DFT results

Formula & Space group & Functional & Remark & ΔE_mix vs. Pm-3m VPd3 and Pm-3m VAu3 [meV atom⁻¹] \\
\hline
V2Pd5Au & I4/mmm & HSE06 & not the ground state; doubtful: it includes the strain energy of another functional's geometry & -52.12 \\